Computed values

| compound | symmetry | system | method | result |
|---|---|---|---|---|
| Ca3(BO3)P | P63/mmc | - | Boltzmann equation in r²SCAN | proportion of κ_L due to wave-like phonon tunnelling at 300 K (Boltzmann equation, r2SCAN) 9.88 %; κ_ph anisotropy (most conductive over least conductive direction) at T = 300 K in r2SCAN 1.14; minimum over directions of the r2SCAN lattice thermal conductivity (LTC) at 300 K 3.19 W/m-K; r2SCAN average phonon linewidth-to-frequency ratio at 300 K 2.5 %; direction-averaged lattice contribution to the thermal conductivity at 300 K from Boltzmann transport theory at the r2SCAN level 3.34 W/m-K |
| NbV3O10 | P-4m2 | - | r²SCAN, with a core hole | mean O 1s BE (with core hole) 528.29 eV; largest O 1s core-level shift between any two sites 0.88 eV |
| ordered CuIn₀.₅Ga₀.₅S₂ | I4̄ | - | r²SCAN's bands fitted to HSE06's (with spin-orbit coupling) | HSE06 band gap of the underlying bands, including spin–orbit coupling 1.67 eV |
| Ca₂GeS₂Se₂ | Ama2 | - | a model fitted to full electron-phonon transport (PBEsol, on bands fitted to HSE06's, with spin-orbit coupling) | maximum p-type power factor (direction-averaged, from a model fitted to full matrix elements) 2.2 μW/(cm K²); peak directionally averaged thermoelectric power factor for electrons, predicted by a model fit to full matrix elements 2.5 μW/(cm K²) |
| AgCu₂PS₄ | Pmn2₁ | - | DD-r²SCANH with spin-orbit coupling | calculated band gap E_g 2.5 eV |
| AlO₆SbSr₂(001) surface | I4/m | - | r²SCAN+rVV10 | surface energy 1.6 J/m² |
| Pd₁₂TaY₃ | P4/mmm | - | r2SCAN meta-GGA | average volume per atom 17 Å3/atom |
| Mg2In2Te5 | C2 | temperature: 300 | r²SCAN+rVV10 | r2SCAN BTE lattice thermal conductivity along c at 300 K 2.38 W/m-K |